DFT results

Be1 Cl3 Cs1 in C2/m, no. 12, point defect Se_Cl (3-fold site), site fraction 1/18 | Hartree-Fock | net spin moment of the cell 1 μB | largest spin moment on one atom 0.586 μB
Al2 C3 Ta2 Ti3 in R3m, no. 160, point defect Zn_Al (next to 6 Al, 3 Ta and 3 Ti), site fraction 1/8 | r2SCAN meta-GGA | density of states within about 0.4 eV of the Fermi level 0.333 states/eV per atom
B6 Cl1 K3 O10 in R3m, no. 160, point defect Vac_K^×, 60-site supercell | r2SCAN meta-GGA (remark: doubtful) | net spin moment of the cell 0.037 μB | largest spin moment on one atom 0.171 μB
kotulskite (PdTe) in P63/mmc, no. 194, point defect Hf_Pd, site fraction 1/16 | MS-PBEl | density of states within about 0.4 eV of the Fermi level 0.535 states/eV per atom
C2 Te1 Y4 in R-3m, no. 166 | r2SCAN meta-GGA | volume 23.1 Å³ per atom
Ag5 Al2(110) slab in I4/mmm, no. 139, d_slab = 10.8 Å | HSEsol | density of states within about 0.2 eV of the Fermi level 0.293 states/eV per atom
B2 CoAl in Pm-3m, Pt substituting for Co, 1 in 16 | MS-PBEl | density of states within about 0.4 eV of the Fermi level 0.526 states/eV per atom
Ba1 O8 V3 in P21/m, no. 11 | TASK | largest spin moment on one atom 1.030 μB
Ga1 In1 Mn2 O6 in R3, no. 146, point defect Cl_O (3-fold site), site fraction 1/24 | r2SCAN meta-GGA | net spin moment of the cell 33 μB | largest spin moment on one atom 4.213 μB
Mg5 S2 Se2 Te1 in Cm, no. 8 | M06 | theoretical band gap 3.31 eV
Ac1 Bi2 Li2 Rb1(11-20) slab in P-3m1, no. 164, d_slab = 9.8 Å | DFT (PBEsol) | theoretical band gap 0.58 eV
AgSn2As3 in Cc | DFT (PBEsol) | formation energy 0.02 eV per atom